Calculations on C incorporated on the Pb sublattice (C_Pb) in macedonite (lead titanate) with r²SCAN with HSE06 band edges (remark: a charge may not be stable; a further charge may be stable) yield a highest stable charge of 2 e and a lowest stable charge of -2 e.
With DFT-HSE06, we obtain for P incorporated on the In sublattice (P_In) in ordered In0.75Al0.25As in P-43m, cubic (chemically ordered alloy) a highest stable charge of 2 e and a lowest stable charge of 0.00 e.
Calculations on Y incorporated on the Si sublattice (Y_Si) in zinc-blende silicon carbide with DFT-HSE06 (remark: not checked against measurements) yield a highest stable charge of 1 e and a lowest stable charge of -1 e.
With DD-RSH-CAM, we obtain for interstitial P (P_i) in cubic boron nitride (remark: a lower state may be missing; a further charge may be stable; the guest may have taken a host atom's site; this method missed its lab check) a highest stable charge of 3 e.
With r²SCAN with HSE06 band edges, we obtain for Li incorporated on the Zr sublattice (Li_Zr) in ZrO2 (zirconia) in Pca2_1, orthorhombic (remark: a further charge may be stable) a highest stable charge of 1 e and a lowest stable charge of -3 e.
Calculations on Al on Si's site in alpha-quartz SiO2 in P3221 with DFT-HSE06 (remark: a lower state may be missing; a further charge may be stable; not checked against measurements) yield a highest stable charge of 1 e and a lowest stable charge of -1 e.
Calculations on interstitial C in cubic Sc2O3 in Ia-3 with r²SCAN with HSE06 band edges (remark: a further charge may be stable; a lower state may be missing) yield a highest stable charge of 4 e and a lowest stable charge of 0.00 e.
With r²SCAN with HSE06 band edges, we obtain for Hf incorporated on the Ta sublattice (Hf_Ta) in B-tantalum pentoxide (remark: this method missed its lab check) a highest stable charge of 1 e and a lowest stable charge of -1 e.
With DD-RSH-CAM, we obtain for Mo incorporated on the As sublattice (Mo_As) in As2Se3 (arsenic triselenide) in C2/m, monoclinic (4i lattice site, nearest-neighbour shell of 6 Se atoms, mean separation 2.68 Å) (remark: a further charge may be stable; this method missed its lab check) a highest stable charge of 1 e and a lowest stable charge of 0.00 e.
Calculations on a substitutional Sn dopant (Sn_Te) in t-tellurium with DD-RSH-CAM (remark: a further charge may be stable; this method missed its lab check) yield a highest stable charge of 0.00 e and a lowest stable charge of -2 e.
Calculations on Ni incorporated on the Si sublattice (Ni_Si) in zinc-blende Ge0.5Si0.5 in F-43m, cubic with r²SCAN with HSE06 band edges (remark: a further charge may be stable; this method missed its lab check) yield a highest stable charge of 0.00 e.
With DFT-HSE06, we obtain for H incorporated on the O sublattice (H_O) in WO3 (tungsten trioxide) in P2_1/c, monoclinic (site 4e (2 × W, mean bond length 1.91 Å)) (remark: a lower state may be missing; a further charge may be stable; this method missed its lab check) a highest stable charge of 1 e and a lowest stable charge of 0.00 e.